Simulation summary

Hg substituting for In in AuAg2In [I-4m2] (1 in 8) was studied in HSE, where its density of electronic states g(E) within roughly 0.4 eV on either side of the Fermi level equals 0.278 states/eV per atom. Sn3Si8C3 [No. 8] was studied in LDA, where its density of electronic states g(E) within roughly 0.4 eV on either side of the Fermi level equals 0.188 states/eV per atom.